Task: estimate the HSE06 result for the strontium scandium silver telluride SrScAgTe3 [Cmcm, #63].
Answer: volume 29.2 Å^3/atom

Task: estimate the r²SCAN result for Ir3PtAl4 [Pmmm].
Answer: volume 13.7 Å^3/atom

Task: estimate the r²SCAN result for Ti substituting for Hf (Ti_Hf) in Ca-Hf-Ir compound CaHfIr [P4/nmm, #129] (on 1 of 8 sublattice sites).
Answer: substitution energy 0.18 eV

Q: What does r²SCAN give for Ni substituting for Co (next to 7 Si and 1 V) in VCo2Si3 [R3m] (1 in 8)?
A: The lattice parameter a is 3.751 angstrom, the c lattice constant is 19.02 angstrom, the average distance from the dopant site to its 8 nearest neighbors is 2.356 angstrom and the relative variation of the volume per atom is 0.196 %.

Q: What does SevenNet-l3i5 (machine-learned potential) give for vanadium substituting for Nb in rubidium niobium chloride Rb2NbCl6 [Fm-3m, #225] (on 1 of 4 sublattice sites)?
A: The substitution energy is -0.04 eV.

Task: estimate the HSE06 result for the (11-20) surface of YAlCO [R-3m] (5.2 Å film).
Answer: surface energy γ 1.99 J/m²

Task: estimate the HSE06 result for the Ti-W-Cu compound Ti3WCu2 [P4/mmm, #123].
Answer: density of states within about 0.4 eV of the Fermi energy 0.832 states/eV per atom, G_H 47.34 GPa, isotropic Young's modulus in the Voigt–Reuss–Hill (VRH) scheme 128.3 GPa, elastic tensor component C11 210.9 GPa, elastic tensor component C12 122.2 GPa and elastic tensor component C13 127.7 GPa

Task: estimate the r2SCAN+D4+SOC result for the (110) surface plane of rubidium lithium aluminum hydride Rb2LiAlH6 [Fm-3m, #225] (slab thickness = 8.4 Å).
Answer: theoretical energy band gap 2.58 eV

Q: What does HSE06 give for W substituting for Lu (W_Lu) (site 2 of 2) in lutetium monosilicate [P21/c, #14] (on 1 of 8 sublattice sites)?
A: The lattice parameter a is 8.998 angstrom, the unit-cell edge length b is 6.638 angstrom, the c lattice constant is 6.591 angstrom, the average distance from the dopant site to its 7 nearest neighbors is 2.263 angstrom and the relative variation of the volume per atom is -1.257 %.

Q: What does AM05 give for the (110) surface plane of Mg-Pd-Au compound Mg4Pd5Au [P4/mmm, #123] (slab thickness = 9.1 Å) (remark: doubtful)?
A: The density of states within about 0.2 eV of the Fermi energy is 0.372 states/eV per atom.

Q: What does r²SCAN give for Rh substituting for Co (next to 4 Ag, 5 Co and 3 Cu) in Co3AgCu2 [Cm] (1 in 18)?
A: The density of states within about 0.4 eV of the Fermi energy is 0.664 states/eV per atom, the spin polarization around the Fermi energy is -58.90 %, the total spin magnetic moment of the cell is 32.4 μ_B and the largest single-site spin moment (m_max) is 2.053 μ_B.

Q: What does PBEsol give for the Rh-Fe-Co compound Rh8FeCo [Cmmm, #65]?
A: The volume is 13.0 Å^3/atom.

Q: What does r2SCAN+SOC give for Hg substituting for Au (Hg_Au) in Au-Cu compound Au3Cu [Pm-3m, #221] (dopant: Hg, 4.17%)?
A: The density of states within about 0.4 eV of the Fermi energy is 0.300 states/eV per atom.

Q: What does PBEsol give for the Ca-Mg-Al compound Ca3Mg2Al7 [C2/m, #12]?
A: The volume is 21.1 Å^3/atom.

Q: What does HSE06 give for Mg substituting for In (Mg_In) (site 1 of 4) in In2Ga2PAs3 [P1, #1] (on 1 of 8 sublattice sites)?
A: The theoretical width of the largest electronic gap close to E_F is 0.853 eV and the theoretical electronic gap between occupied and empty levels is 0.000 eV.

Q: What does r2SCAN+rVV10 give for PtNb2Te6 [C2/m]?
A: The bulk elastic modulus is 33 GPa.

Q: What does HSE06 give for the In5Te2Se2S(11-20) surface [R3m, #160] (slab thickness = 8.3 Å)?
A: The theoretical energy band gap is 0.00 eV.

Q: What does HSE06 give for the (111) surface plane of Nb-W compound NbW [Fd-3m, #227] (slab thickness = 7.4 Å)?
A: The theoretical energy band gap is 0.00 eV.

Task: estimate the r²SCAN result for the Sc-Ru-Co compound Sc3Ru2Co [P4/mmm, #123].
Answer: formation energy from the elements -0.48 eV atom⁻¹

Task: estimate the HSE06 result for a (001) surface slab of Au-Cu-Zn compound Au4Cu2Zn3 (approximately 12 Å thick, indexed in the ordered unit cell, with Cd on the outermost Au sites).
Answer: density of states within about 0.2 eV of the Fermi energy 0.260 states/eV per atom

Task: estimate the PBEsol result for the (001) surface plane of Mg-Pd-Sn compound Mg2PdSn2 [I41/amd, #141] (slab thickness = 4.9 Å).
Answer: surface energy γ 0.82 J/m²

Task: estimate the PBEsol result for the MgY2GeO6(11-20) surface [R-3, #148] (slab thickness = 5.4 Å).
Answer: surface energy γ 1.12 J/m²

Q: What does BEEF-vdW give for the CaYSe2F(100) surface [P4/nmm, #129] (slab thickness = 4.0 Å) (remark: doubtful: it includes the strain energy of another functional's geometry)?
A: The surface energy γ is 0.48 J/m².

Task: estimate the PBEsol result for a (110) film of ZrTiPd2 (about 13 Å thick (on the ordered crystal's own axes), with Zn for the outermost Pd).
Answer: nearest-neighbor distance averaged over all atoms 2.703 angstrom, geometric thickness (center to center of the outermost atoms) 10.87 angstrom and substituent–host nearest-neighbor distance in the film 2.668 angstrom